Relaxed structures from a DFT study of a neutral N atom on As's site in clean GaAs(001)-c(4×4)β

They can include metastable forms and reference structures, such as a clean host or a free molecule. Learned potentials proposed many of the starting structures, and made any amorphous part.

A slab (As61Ga48H12N), relaxed in r2SCAN+rVV10 with the first 28 atoms held:
122
Lattice="11.2954 0 0 0 11.2954 0 0 0 32.5" pbc="T T F"
H 3.413 0.589 6
H 9.061 0.589 6
H 5.058 2.235 6
H 10.706 2.235 6
H 0.589 3.413 6
H 6.237 3.413 6
H 3.413 6.237 6
H 9.061 6.237 6
H 5.058 7.882 6
H 10.706 7.882 6
H 0.589 9.061 6
H 6.237 9.061 6
As 4.236 1.412 6.994
As 9.883 1.412 6.994
As 1.412 4.236 6.994
As 7.06 4.236 6.994
As 4.236 7.06 6.994
As 9.883 7.06 6.994
As 1.412 9.883 6.994
As 7.06 9.883 6.994
Ga 0 0 8.406
Ga 5.648 0 8.406
Ga 2.824 2.824 8.406
Ga 8.472 2.824 8.406
Ga 0 5.648 8.406
Ga 5.648 5.648 8.406
Ga 2.824 8.472 8.406
Ga 8.472 8.472 8.406
As 1.423 1.373 9.813
As 7.07 1.373 9.827
As 4.196 4.247 9.821
As 9.844 4.246 9.812
As 1.422 7.021 9.823
As 7.071 7.021 9.81
As 4.197 9.895 9.812
As 9.845 9.894 9.821
Ga 5.605 2.789 11.209
Ga 11.256 2.784 11.189
Ga 5.612 8.434 11.186
Ga 11.257 8.435 11.205
Ga 2.749 5.572 11.272
Ga 8.395 5.572 11.253
Ga 2.751 11.222 11.255
Ga 8.401 11.218 11.275
As 4.179 1.363 12.625
As 9.85 1.371 12.624
As 4.2 7.022 12.615
As 9.829 7.007 12.616
As 1.335 4.162 12.662
As 6.995 4.184 12.665
As 1.355 9.824 12.663
As 6.99 9.802 12.665
Ga 8.43 2.771 14.045
Ga 11.218 5.593 14.047
Ga 2.795 8.42 14.047
Ga 5.584 11.242 14.045
Ga 2.755 2.751 14.061
Ga 5.596 5.625 14.06
Ga 8.417 8.388 14.06
Ga 11.257 11.262 14.061
As 7.01 1.355 15.429
As 4.174 4.19 15.426
As 1.362 7.003 15.42
As 9.831 9.829 15.426
As 1.361 1.356 15.523
As 9.818 4.182 15.485
As 7.009 7.003 15.524
As 4.187 9.837 15.485
Ga 5.578 2.767 16.818
Ga 2.753 5.588 16.827
Ga 11.257 8.424 16.818
Ga 8.433 11.244 16.827
Ga 11.208 2.773 16.927
Ga 8.408 5.558 16.939
Ga 5.602 8.453 16.93
Ga 2.803 11.238 16.936
As 9.765 1.327 18.318
As 4.248 1.391 18.318
As 6.969 4.081 18.309
As 1.385 4.186 18.274
As 4.143 6.987 18.253
As 9.87 7.027 18.252
As 1.327 9.822 18.273
As 7.039 9.928 18.31
Ga 5.503 5.506 19.629
Ga 8.507 8.505 19.629
Ga 2.776 2.77 19.705
Ga 11.244 5.581 19.658
Ga 2.766 8.43 19.658
Ga 11.234 11.241 19.705
Ga 5.81 0.173 19.808
Ga 8.199 2.543 19.808
As 7.006 7.005 20.808
As 9.823 4.047 20.95
N 7.005 1.358 20.99
As 4.186 9.965 20.95
As 1.358 1.358 21.093
As 1.358 7.005 21.135
As 4.216 4.087 21.194
As 9.794 9.925 21.194
Ga 8.434 5.599 22.125
Ga 5.576 8.412 22.123
Ga 8.26 0.364 22.243
Ga 5.749 2.351 22.242
Ga 11.21 2.755 22.509
Ga 2.8 11.256 22.511
Ga 2.593 5.433 22.614
Ga 0.121 8.578 22.613
As 7.077 4.263 23.596
As 6.933 9.749 23.595
As 9.719 6.955 23.66
As 4.291 7.057 23.66
As 4.311 1.28 23.935
As 9.699 1.436 23.935
As 1.239 4.039 24.124
As 1.475 9.972 24.124
As 6.11 6.076 25.045
As 7.901 7.937 25.045
As 8.777 3.393 25.14
As 5.233 10.618 25.139
As 10.624 5.207 25.18
As 3.386 8.804 25.179

A slab (As61Ga48H12N), relaxed in r2SCAN+rVV10 with the first 28 atoms held:
122
Lattice="11.2954 0 0 0 11.2954 0 0 0 32.5" pbc="T T F"
H 3.413 0.589 6
H 9.061 0.589 6
H 5.058 2.235 6
H 10.706 2.235 6
H 0.589 3.413 6
H 6.237 3.413 6
H 3.413 6.237 6
H 9.061 6.237 6
H 5.058 7.882 6
H 10.706 7.882 6
H 0.589 9.061 6
H 6.237 9.061 6
As 4.236 1.412 6.994
As 9.883 1.412 6.994
As 1.412 4.236 6.994
As 7.06 4.236 6.994
As 4.236 7.06 6.994
As 9.883 7.06 6.994
As 1.412 9.883 6.994
As 7.06 9.883 6.994
Ga 0 0 8.406
Ga 5.648 0 8.406
Ga 2.824 2.824 8.406
Ga 8.472 2.824 8.406
Ga 0 5.648 8.406
Ga 5.648 5.648 8.406
Ga 2.824 8.472 8.406
Ga 8.472 8.472 8.406
As 1.422 1.373 9.824
As 7.071 1.373 9.816
As 4.196 4.246 9.819
As 9.844 4.248 9.813
As 1.423 7.021 9.816
As 7.07 7.021 9.817
As 4.197 9.894 9.814
As 9.846 9.895 9.819
Ga 5.609 2.782 11.198
Ga 11.251 2.792 11.2
Ga 5.608 8.435 11.193
Ga 11.261 8.434 11.198
Ga 2.746 5.572 11.264
Ga 8.398 5.572 11.26
Ga 2.755 11.216 11.266
Ga 8.398 11.224 11.264
As 4.199 1.358 12.624
As 9.83 1.376 12.624
As 4.19 7.016 12.615
As 9.839 7.013 12.615
As 1.336 4.177 12.668
As 6.994 4.169 12.659
As 1.354 9.809 12.668
As 6.991 9.817 12.659
Ga 2.769 2.752 14.038
Ga 5.587 5.604 14.041
Ga 8.426 8.409 14.041
Ga 11.244 11.261 14.038
Ga 8.414 2.769 14.068
Ga 11.227 5.616 14.068
Ga 2.785 8.397 14.068
Ga 5.598 11.244 14.068
As 4.172 4.179 15.431
As 9.833 9.841 15.431
As 1.362 1.355 15.462
As 7.009 1.356 15.493
As 9.822 4.191 15.477
As 1.361 7.003 15.493
As 7.009 7.003 15.455
As 4.184 9.828 15.477
Ga 5.54 2.766 16.87
Ga 11.242 2.774 16.877
Ga 2.759 5.535 16.878
Ga 8.402 5.602 16.885
Ga 5.608 8.409 16.877
Ga 11.25 8.476 16.869
Ga 2.768 11.237 16.886
Ga 8.47 11.246 16.878
As 4.151 6.98 18.249
As 9.861 7.034 18.249
As 9.905 1.332 18.325
As 4.108 1.387 18.325
As 1.383 4.106 18.331
As 6.977 4.149 18.256
As 1.328 9.902 18.331
As 7.03 9.86 18.256
Ga 8.422 2.748 19.634
Ga 5.492 5.496 19.638
Ga 11.26 5.591 19.634
Ga 2.75 8.42 19.634
Ga 8.517 8.515 19.638
Ga 5.587 11.263 19.634
Ga 0.165 0.168 19.901
Ga 2.549 2.548 19.901
As 7.005 7.005 20.841
N 1.357 1.358 21.032
As 9.951 4.06 20.977
As 4.058 9.952 20.977
As 7.005 1.357 21.087
As 1.358 7.005 21.087
As 4.085 4.086 21.165
As 9.924 9.925 21.165
Ga 8.449 5.56 22.137
Ga 5.56 8.451 22.135
Ga 2.528 0.186 22.272
Ga 0.186 2.53 22.272
Ga 8.522 0.114 22.552
Ga 5.487 2.602 22.551
Ga 2.601 5.487 22.552
Ga 0.114 8.523 22.551
As 7.087 4.279 23.663
As 9.731 6.923 23.661
As 4.278 7.088 23.661
As 6.922 9.732 23.662
As 3.963 1.344 23.968
As 10.047 1.372 23.969
As 1.343 3.963 23.97
As 1.371 10.047 23.97
As 8.921 3.272 25.071
As 10.738 5.09 25.071
As 6.104 6.106 25.096
As 7.905 7.906 25.096
As 3.271 8.921 25.07
As 5.088 10.739 25.07

A slab (As61Ga48H12N), relaxed in r2SCAN+rVV10 with the first 28 atoms held:
122
Lattice="11.2954 0 0 0 11.2954 0 0 0 32.5" pbc="T T F"
H 3.413 0.589 6
H 9.061 0.589 6
H 5.058 2.235 6
H 10.706 2.235 6
H 0.589 3.413 6
H 6.237 3.413 6
H 3.413 6.237 6
H 9.061 6.237 6
H 5.058 7.882 6
H 10.706 7.882 6
H 0.589 9.061 6
H 6.237 9.061 6
As 4.236 1.412 6.994
As 9.883 1.412 6.994
As 1.412 4.236 6.994
As 7.06 4.236 6.994
As 4.236 7.06 6.994
As 9.883 7.06 6.994
As 1.412 9.883 6.994
As 7.06 9.883 6.994
Ga 0 0 8.406
Ga 5.648 0 8.406
Ga 2.824 2.824 8.406
Ga 8.472 2.824 8.406
Ga 0 5.648 8.406
Ga 5.648 5.648 8.406
Ga 2.824 8.472 8.406
Ga 8.472 8.472 8.406
As 1.424 1.376 9.813
As 7.073 1.366 9.821
As 4.19 4.248 9.823
As 9.852 4.244 9.815
As 1.421 7.018 9.817
As 7.067 7.029 9.815
As 4.199 9.897 9.812
As 9.842 9.893 9.82
Ga 5.614 2.788 11.191
Ga 11.272 2.79 11.203
Ga 8.392 5.568 11.244
Ga 11.255 8.429 11.194
Ga 5.612 8.45 11.201
Ga 2.732 5.57 11.276
Ga 2.754 11.224 11.251
Ga 8.392 11.206 11.277
As 4.195 1.366 12.609
As 9.841 1.37 12.604
As 6.998 4.173 12.649
As 4.192 7.022 12.601
As 9.827 7.002 12.605
As 1.352 9.819 12.643
As 1.34 4.166 12.707
As 6.986 9.814 12.707
Ga 8.437 2.767 14.036
Ga 5.584 5.613 14.027
Ga 2.788 8.42 14.03
Ga 11.243 11.252 14.021
Ga 2.82 2.755 14.074
Ga 11.178 5.598 14.078
Ga 8.421 8.358 14.07
Ga 5.579 11.287 14.085
As 1.362 1.357 15.442
As 1.359 7.002 15.41
As 9.824 9.829 15.405
As 7.01 1.431 15.483
As 4.253 4.187 15.476
As 9.754 4.183 15.525
As 7.004 6.929 15.509
As 4.185 9.831 15.466
Ga 11.238 2.763 16.85
Ga 2.766 5.584 16.796
Ga 11.219 8.397 16.791
Ga 8.424 11.25 16.796
Ga 5.603 8.397 16.859
Ga 2.788 11.272 16.856
Ga 5.801 2.98 17.001
Ga 8.187 5.381 17.053
As 9.756 1.395 18.224
As 4.249 1.457 18.213
As 1.388 4.178 18.23
N 6.974 4.154 18.197
As 4.215 6.907 18.219
As 9.793 6.964 18.198
As 1.32 9.827 18.22
As 7.033 9.857 18.224
Ga 8.184 2.969 19.361
Ga 5.751 5.306 19.372
Ga 11.257 5.609 19.594
Ga 2.765 8.381 19.592
Ga 8.515 8.489 19.605
Ga 5.591 11.276 19.599
Ga 2.784 2.763 19.669
Ga 11.209 11.268 19.66
As 7.015 6.932 20.706
As 9.8 4.117 20.828
As 4.107 9.892 20.931
As 1.358 1.35 21.04
As 7 1.447 20.958
As 1.359 7.009 21.047
As 4.239 4.142 21.08
As 9.868 9.869 21.165
Ga 5.574 8.347 22.028
Ga 8.427 5.599 22.098
Ga 11.171 2.751 22.393
Ga 8.511 0.2 22.468
Ga 5.49 2.56 22.524
Ga 2.625 5.48 22.473
Ga 2.754 11.242 22.5
Ga 0.159 8.528 22.555
As 6.944 9.69 23.526
As 7.077 4.308 23.637
As 4.317 7.047 23.63
As 9.721 6.95 23.625
As 9.906 1.452 24.043
As 1.248 4.062 23.951
As 4.109 1.257 24.075
As 1.457 9.914 24.102
As 7.925 7.951 25.037
As 8.825 3.397 25.141
As 10.679 5.209 25.114
As 6.129 6.117 25.075
As 3.407 8.79 25.141
As 5.254 10.605 25.088

A slab (As61Ga48H12N), relaxed in r2SCAN+rVV10 with the first 28 atoms held:
122
Lattice="11.2954 0 0 0 11.2954 0 0 0 32.5" pbc="T T F"
H 3.413 0.589 6
H 9.061 0.589 6
H 5.058 2.235 6
H 10.706 2.235 6
H 0.589 3.413 6
H 6.237 3.413 6
H 3.413 6.237 6
H 9.061 6.237 6
H 5.058 7.882 6
H 10.706 7.882 6
H 0.589 9.061 6
H 6.237 9.061 6
As 4.236 1.412 6.994
As 9.883 1.412 6.994
As 1.412 4.236 6.994
As 7.06 4.236 6.994
As 4.236 7.06 6.994
As 9.883 7.06 6.994
As 1.412 9.883 6.994
As 7.06 9.883 6.994
Ga 0 0 8.406
Ga 5.648 0 8.406
Ga 2.824 2.824 8.406
Ga 8.472 2.824 8.406
Ga 0 5.648 8.406
Ga 5.648 5.648 8.406
Ga 2.824 8.472 8.406
Ga 8.472 8.472 8.406
As 1.414 1.377 9.818
As 7.078 1.371 9.821
As 9.844 4.244 9.812
As 4.195 4.254 9.823
As 1.426 7.023 9.817
As 7.068 7.02 9.812
As 4.2 9.886 9.817
As 9.847 9.898 9.819
Ga 5.606 2.78 11.191
Ga 11.24 2.784 11.205
Ga 8.393 5.57 11.247
Ga 5.606 8.417 11.202
Ga 11.263 8.437 11.194
Ga 2.754 11.225 11.246
Ga 2.752 5.59 11.278
Ga 8.412 11.227 11.279
As 4.189 1.36 12.607
As 6.992 4.168 12.649
As 9.833 7.01 12.594
As 6.99 9.811 12.647
As 9.838 1.375 12.668
As 1.337 4.17 12.651
As 4.197 7.016 12.665
As 1.359 9.826 12.652
Ga 2.769 2.763 14.029
Ga 11.217 5.602 14.029
Ga 8.425 8.399 14.021
Ga 5.586 11.235 14.037
Ga 8.382 2.775 14.086
Ga 5.594 5.557 14.08
Ga 2.791 8.462 14.079
Ga 11.286 11.256 14.073
As 1.362 7.008 15.408
As 7.008 7.002 15.448
As 9.828 9.834 15.406
As 1.436 1.36 15.508
As 6.928 1.358 15.484
As 4.18 4.106 15.483
As 9.822 4.189 15.465
As 4.186 9.904 15.529
Ga 11.259 2.771 16.848
Ga 2.756 5.576 16.792
Ga 11.284 8.464 16.79
Ga 8.411 11.243 16.793
Ga 8.377 5.574 16.867
Ga 5.609 8.422 16.858
Ga 5.363 2.543 17.016
Ga 2.976 0.166 17.056
As 9.83 1.326 18.219
N 4.18 1.374 18.214
As 1.461 4.114 18.228
As 6.906 4.077 18.213
As 4.148 6.981 18.213
As 9.872 7.04 18.207
As 1.395 9.902 18.216
As 6.961 9.933 18.225
Ga 5.37 0.188 19.383
Ga 2.991 2.543 19.441
Ga 8.403 2.745 19.594
Ga 5.512 5.503 19.601
Ga 0.011 5.579 19.588
Ga 2.736 8.421 19.598
Ga 8.48 8.534 19.589
Ga 11.249 11.237 19.667
As 7.011 7.012 20.763
As 9.901 4.123 20.913
As 4.106 9.972 20.862
As 1.44 1.355 20.964
As 6.922 1.364 20.966
As 4.152 4.06 21.08
As 1.359 7.009 21.052
As 9.863 9.861 21.158
Ga 5.605 8.483 22.027
Ga 8.429 5.604 22.086
Ga 0.008 2.772 22.411
Ga 8.459 0.141 22.46
Ga 5.497 2.57 22.542
Ga 2.577 5.439 22.473
Ga 2.758 11.246 22.479
Ga 0.138 8.516 22.556
As 4.311 7.069 23.53
As 7.075 4.306 23.612
As 9.709 6.941 23.638
As 6.937 9.713 23.624
As 9.91 1.441 23.957
As 4.091 1.262 24.078
As 1.288 4.072 24.052
As 1.45 9.919 24.077
As 6.076 6.114 25.019
As 8.824 3.352 25.099
As 10.648 5.187 25.131
As 7.898 7.912 25.064
As 3.375 8.757 25.103
As 5.194 10.609 25.142

A slab (As61Ga48H12N), relaxed in r2SCAN+rVV10 with the first 28 atoms held:
122
Lattice="11.2954 0 0 0 11.2954 0 0 0 32.5" pbc="T T F"
H 3.413 0.589 6
H 9.061 0.589 6
H 5.058 2.235 6
H 10.706 2.235 6
H 0.589 3.413 6
H 6.237 3.413 6
H 3.413 6.237 6
H 9.061 6.237 6
H 5.058 7.882 6
H 10.706 7.882 6
H 0.589 9.061 6
H 6.237 9.061 6
As 4.236 1.412 6.994
As 9.883 1.412 6.994
As 1.412 4.236 6.994
As 7.06 4.236 6.994
As 4.236 7.06 6.994
As 9.883 7.06 6.994
As 1.412 9.883 6.994
As 7.06 9.883 6.994
Ga 0 0 8.406
Ga 5.648 0 8.406
Ga 2.824 2.824 8.406
Ga 8.472 2.824 8.406
Ga 0 5.648 8.406
Ga 5.648 5.648 8.406
Ga 2.824 8.472 8.406
Ga 8.472 8.472 8.406
As 1.423 1.374 9.801
As 7.068 1.373 9.848
As 9.845 4.247 9.803
As 4.198 4.251 9.814
As 1.419 7.024 9.849
As 7.071 7.021 9.804
As 4.197 9.895 9.804
As 9.84 9.893 9.815
Ga 5.611 2.826 11.223
Ga 11.259 2.785 11.169
Ga 8.4 5.569 11.241
Ga 5.606 8.438 11.175
Ga 11.214 8.429 11.226
Ga 2.746 11.222 11.236
Ga 2.789 5.58 11.289
Ga 8.392 11.182 11.288
As 4.19 1.363 12.588
As 9.836 1.371 12.586
As 1.34 4.172 12.632
As 1.349 9.816 12.633
As 6.996 4.249 12.698
As 4.27 7.02 12.653
As 9.754 7.011 12.658
As 6.986 9.74 12.695
Ga 2.802 2.789 13.997
Ga 8.433 2.785 14.002
Ga 11.21 5.596 14.003
Ga 2.8 8.418 14.004
Ga 5.577 11.23 14.002
Ga 11.206 11.225 13.998
Ga 5.809 5.825 14.212
Ga 8.196 8.19 14.213
As 1.36 1.356 15.401
As 7.008 1.356 15.373
As 4.247 4.258 15.364
As 9.753 4.258 15.428
As 1.36 7.003 15.374
N 7.004 7.005 15.403
As 4.25 9.763 15.429
As 9.753 9.763 15.364
Ga 8.182 5.822 16.6
Ga 5.822 8.191 16.596
Ga 5.582 2.775 16.752
Ga 11.218 2.796 16.808
Ga 2.766 5.579 16.762
Ga 11.24 8.433 16.753
Ga 2.788 11.216 16.815
Ga 8.425 11.237 16.762
As 6.973 4.23 18.105
As 4.227 6.978 18.101
As 9.78 7.037 18.099
As 7.031 9.78 18.107
As 9.829 1.33 18.181
As 4.18 1.39 18.18
As 1.384 4.18 18.188
As 1.323 9.83 18.187
Ga 8.41 2.795 19.508
Ga 11.212 5.601 19.509
Ga 2.792 8.411 19.509
Ga 5.595 11.218 19.509
Ga 2.764 2.764 19.645
Ga 5.499 5.505 19.564
Ga 8.506 8.507 19.564
Ga 11.242 11.248 19.645
As 7.003 7.005 20.751
As 7.003 1.358 20.95
As 9.888 4.121 20.9
As 4.116 9.892 20.899
As 1.356 1.358 21.039
As 1.355 7.005 20.951
As 4.142 4.145 21.142
As 9.864 9.867 21.141
Ga 8.412 5.596 22.074
Ga 5.594 8.416 22.072
Ga 8.509 0.169 22.492
Ga 5.497 2.547 22.492
Ga 11.239 2.771 22.465
Ga 2.543 5.499 22.493
Ga 0.166 8.512 22.493
Ga 2.767 11.24 22.467
As 7.064 4.296 23.603
As 9.712 6.945 23.603
As 4.294 7.068 23.601
As 6.941 9.715 23.603
As 4.103 1.26 24.05
As 9.903 1.456 24.049
As 1.257 4.107 24.051
As 1.453 9.905 24.051
As 6.094 6.098 25.04
As 7.911 7.914 25.042
As 8.79 3.387 25.132
As 10.622 5.22 25.133
As 3.384 8.792 25.133
As 5.216 10.624 25.132

A slab (As61Ga48H12N), relaxed in r2SCAN+rVV10 with the first 28 atoms held:
122
Lattice="11.2954 0 0 0 11.2954 0 0 0 32.5" pbc="T T F"
H 3.413 0.589 6
H 9.061 0.589 6
H 5.058 2.235 6
H 10.706 2.235 6
H 0.589 3.413 6
H 6.237 3.413 6
H 3.413 6.237 6
H 9.061 6.237 6
H 5.058 7.882 6
H 10.706 7.882 6
H 0.589 9.061 6
H 6.237 9.061 6
As 4.236 1.412 6.994
As 9.883 1.412 6.994
As 1.412 4.236 6.994
As 7.06 4.236 6.994
As 4.236 7.06 6.994
As 9.883 7.06 6.994
As 1.412 9.883 6.994
As 7.06 9.883 6.994
Ga 0 0 8.406
Ga 5.648 0 8.406
Ga 2.824 2.824 8.406
Ga 8.472 2.824 8.406
Ga 0 5.648 8.406
Ga 5.648 5.648 8.406
Ga 2.824 8.472 8.406
Ga 8.472 8.472 8.406
As 1.428 1.375 9.808
As 7.072 1.373 9.808
As 4.197 4.246 9.812
As 9.845 4.244 9.843
As 1.422 7.021 9.808
As 7.069 7.017 9.807
As 4.2 9.891 9.844
As 9.846 9.895 9.807
Ga 0.003 2.788 11.213
Ga 5.615 2.78 11.186
Ga 5.606 8.389 11.214
Ga 11.257 8.436 11.179
Ga 8.399 11.219 11.246
Ga 2.743 5.578 11.252
Ga 8.357 5.569 11.277
Ga 2.757 11.261 11.28
As 9.843 1.376 12.588
As 9.833 7.005 12.584
As 1.358 9.819 12.633
As 6.985 9.81 12.63
As 4.191 1.433 12.655
As 1.412 4.167 12.699
As 6.926 4.171 12.695
As 4.196 6.94 12.657
Ga 8.424 2.771 14.005
Ga 11.233 5.599 14.004
Ga 2.791 8.404 14.006
Ga 8.39 8.371 13.998
Ga 5.583 11.248 14.007
Ga 11.273 11.286 13.997
Ga 2.99 2.975 14.203
Ga 5.374 5.38 14.208
As 1.434 1.424 15.397
As 6.94 1.426 15.382
N 4.18 4.179 15.37
As 9.825 4.189 15.429
As 1.435 6.929 15.38
As 6.94 6.93 15.4
As 4.185 9.828 15.43
As 9.827 9.831 15.363
Ga 5.369 2.983 16.545
Ga 2.983 5.36 16.549
Ga 11.282 8.398 16.743
Ga 11.262 2.762 16.812
Ga 8.395 5.607 16.831
Ga 5.615 8.398 16.821
Ga 2.759 11.253 16.821
Ga 8.396 11.273 16.752
As 4.18 1.466 18.112
As 1.469 4.174 18.116
As 6.9 4.15 18.106
As 4.157 6.899 18.098
As 9.833 1.323 18.177
As 9.869 7.037 18.17
As 1.323 9.826 18.184
As 7.038 9.863 18.177
Ga 5.606 0.024 19.508
Ga 8.366 2.74 19.503
Ga 0.027 5.604 19.506
Ga 2.746 8.359 19.503
Ga 2.768 2.762 19.633
Ga 5.514 5.513 19.57
Ga 8.514 8.508 19.575
Ga 11.236 11.235 19.641
As 9.898 4.116 20.824
As 7.013 7.008 20.752
As 4.118 9.894 20.825
As 1.357 1.353 21.022
As 7.004 1.367 21.013
As 1.372 6.999 21.013
As 4.146 4.144 21.141
As 9.868 9.865 21.154
Ga 8.447 5.59 22.045
Ga 5.595 8.443 22.045
Ga 11.224 2.772 22.427
Ga 2.774 11.218 22.428
Ga 8.515 0.155 22.518
Ga 5.495 2.572 22.518
Ga 2.576 5.491 22.52
Ga 0.159 8.511 22.517
As 7.085 4.307 23.59
As 9.717 6.938 23.602
As 4.312 7.081 23.589
As 6.942 9.713 23.603
As 4.089 1.245 24.029
As 9.92 1.462 24.042
As 1.25 4.085 24.031
As 1.466 9.915 24.043
As 6.108 6.104 25.024
As 7.92 7.916 25.036
As 8.799 3.387 25.126
As 10.635 5.213 25.13
As 3.391 8.793 25.127
As 5.216 10.631 25.129

A slab (As61Ga48H12N), relaxed in r2SCAN+rVV10 with the first 28 atoms held:
122
Lattice="11.2954 0 0 0 11.2954 0 0 0 32.5" pbc="T T F"
H 3.413 0.589 6
H 9.061 0.589 6
H 5.058 2.235 6
H 10.706 2.235 6
H 0.589 3.413 6
H 6.237 3.413 6
H 3.413 6.237 6
H 9.061 6.237 6
H 5.058 7.882 6
H 10.706 7.882 6
H 0.589 9.061 6
H 6.237 9.061 6
As 4.236 1.412 6.994
As 9.883 1.412 6.994
As 1.412 4.236 6.994
As 7.06 4.236 6.994
As 4.236 7.06 6.994
As 9.883 7.06 6.994
As 1.412 9.883 6.994
As 7.06 9.883 6.994
Ga 0 0 8.406
Ga 5.648 0 8.406
Ga 2.824 2.824 8.406
Ga 8.472 2.824 8.406
Ga 0 5.648 8.406
Ga 5.648 5.648 8.406
Ga 2.824 8.472 8.406
Ga 8.472 8.472 8.406
As 1.423 1.374 9.805
As 7.076 1.375 9.812
As 4.197 4.243 9.85
As 9.845 4.247 9.804
As 1.421 7.017 9.813
As 7.07 7.021 9.803
As 4.197 9.895 9.8
As 9.848 9.891 9.851
Ga 5.652 2.786 11.224
Ga 11.261 2.783 11.179
Ga 8.393 5.577 11.241
Ga 5.608 8.437 11.167
Ga 11.256 8.389 11.226
Ga 2.752 11.217 11.236
Ga 2.709 5.57 11.288
Ga 8.403 11.263 11.289
As 4.192 1.362 12.589
As 4.194 7.016 12.584
As 1.35 9.816 12.635
As 6.993 9.814 12.629
As 9.841 1.447 12.656
As 1.269 4.166 12.698
As 7.072 4.173 12.697
As 9.835 6.932 12.658
Ga 2.765 2.754 13.997
Ga 5.602 5.611 13.995
Ga 2.761 8.384 14.007
Ga 8.42 8.394 13.997
Ga 5.612 11.267 14.007
Ga 11.242 11.265 13.998
Ga 8.646 2.988 14.215
Ga 11.012 5.376 14.216
As 1.294 1.425 15.411
As 7.08 1.423 15.367
As 4.181 4.186 15.374
N 9.826 4.184 15.411
As 1.293 6.932 15.367
As 7.08 6.932 15.411
As 4.184 9.828 15.426
As 9.827 9.832 15.375
Ga 11.028 2.987 16.594
Ga 8.629 5.377 16.599
Ga 5.599 2.76 16.756
Ga 2.75 5.586 16.764
Ga 5.639 8.378 16.818
Ga 11.258 8.417 16.756
Ga 2.733 11.273 16.818
Ga 8.419 11.255 16.765
As 9.83 1.407 18.111
As 7.06 4.144 18.109
As 1.307 4.18 18.117
As 9.868 6.952 18.103
As 4.18 1.391 18.183
As 4.152 6.98 18.175
As 1.325 9.831 18.19
As 7.031 9.859 18.182
Ga 5.562 5.511 19.515
Ga 8.502 8.447 19.515
Ga 8.409 2.736 19.566
Ga 2.721 2.768 19.587
Ga 11.273 5.605 19.566
Ga 2.748 8.415 19.575
Ga 5.593 11.266 19.575
Ga 11.241 11.292 19.588
As 7.011 7 20.756
As 9.897 4.114 20.911
As 4.113 9.897 20.923
As 1.353 1.362 21.02
As 7.004 1.355 21.028
As 1.36 7.007 21.028
As 4.146 4.147 21.074
As 9.864 9.864 21.075
Ga 8.421 5.59 22.081
Ga 5.598 8.415 22.078
Ga 8.525 0.127 22.503
Ga 5.472 2.574 22.499
Ga 11.247 2.766 22.466
Ga 2.588 5.487 22.503
Ga 0.142 8.539 22.501
Ga 2.756 11.253 22.469
As 7.056 4.306 23.609
As 9.705 6.956 23.609
As 4.31 7.063 23.614
As 6.949 9.701 23.616
As 9.923 1.434 24.048
As 1.281 4.09 24.049
As 4.085 1.278 24.056
As 1.438 9.925 24.058
As 8.802 3.374 25.114
As 10.638 5.211 25.116
As 6.1 6.098 25.064
As 7.914 7.911 25.065
As 3.375 8.802 25.124
As 5.208 10.636 25.124
